{"formula": "HgK2O2", "sg": "No. 139", "xc": "r2SCAN+rVV10", "formation energy [eV/atom]": -1.23}